Computed values

At the r²SCAN+rVV10 level, polar orthorhombic (Pca21) Hf₀.₅Zr₀.₅O₂ with Y on 12.5% of the cation sites and Nb on 12.5% of the cation sites (zero stress, single Hf₁₂Zr₁₂Y₄Nb₄O₆₄ SQS cell, homogeneous polarization switching with polar and spacer layers interchanged) shows a mean travel of the anions relative to the cations of 0.565 Å and an effective charge of an anion over its travel of -1.97 e.
At the r²SCAN+rVV10 level, polar orthorhombic (Pca21) HfO₂ with Ti on 6.25% of the cation sites (uniform switching with polar-spacer interchange, (001) film, ε_biax = -1%, one quasirandom Hf₃₀Ti₂O₆₄ cell) shows a mean travel of the anions relative to the cations of 0.587 Å and an effective charge of an anion over its travel of -1.99 e.
According to r²SCAN+rVV10, strontium- and titanium-codoped wurtzite GaN, with 8.33% and 8.33% of cation sites occupied, respectively (zero stress, one Ga₄₀Sr₄Ti₄N₄₈ SQS supercell, coherent switching path through the planar layered-hexagonal structure) has a mean travel of the anions relative to the cations of 1.266 Å and an effective charge of an anion over its travel of -3.00 e.
According to r²SCAN+rVV10, polar orthorhombic (Pca21) Hf₀.₅Zr₀.₅O₂ with Ge on 9.38% of the cation sites (cell relaxed to zero stress, single Zr₁₅Hf₁₄Ge₃O₆₄ SQS, all units switched together through Pbcm, oxygen penetrating the cation planes) has a mean travel of the anions relative to the cations of 0.844 Å and an effective charge of an anion over its travel of -2.04 e.
According to r²SCAN+rVV10, In-doped wurtzite Ga₀.₇₅Sc₀.₂₅N with In on 8.33% of cation sites (zero stress, one Ga₃₂Sc₁₂In₄N₄₈ SQS supercell, coherent switching path through the planar layered-hexagonal structure) has a mean travel of the anions relative to the cations of 1.226 Å and an effective charge of an anion over its travel of -3.00 e.
According to r²SCAN+rVV10, zinc- and tantalum-codoped wurtzite AlN, with 25% and 12.5% of cation sites occupied, respectively (zero stress, one Al₃₀Zn₁₂Ta₆N₄₈ SQS supercell, coherent switching path through the planar layered-hexagonal structure) has a mean travel of the anions relative to the cations of 1.193 Å and an effective charge of an anion over its travel of -2.98 e.
At the r²SCAN+rVV10 level, o-HfO₂ (Pca2₁, polar) with 1.56% of O sites vacant and uncompensated ((001) film at +2% biaxial strain, Hf32O63 cell, uniform polarization reversal with oxygen crossing the cation planes, through Pbcm) shows a mean travel of the anions relative to the cations of 0.713 Å and an effective charge of an anion over its travel of -2.10 e.
According to r²SCAN+rVV10, polar orthorhombic (Pca21) Hf₀.₅Zr₀.₅O₂ with Ti on 6.25% of the cation sites (uniform switching with polar-spacer interchange, (111) film, ε_biax = +2%, one quasirandom Hf₁₅Zr₁₅Ti₂O₆₄ cell) has a mean travel of the anions relative to the cations of 0.489 Å and an effective charge of an anion over its travel of -1.94 e.